Calculated properties

Within r²SCAN, a (110)-oriented AlPdZr2 surface (No. 123) (8.5 Å thick layer) is found to have a N(E) within ~0.2 eV of E_F of 0.959 states/eV per atom.
Within PBEsol, Ga2AlAs2Sb (Imm2) is found to have a volume per atom of 24.6 Å^3/atom.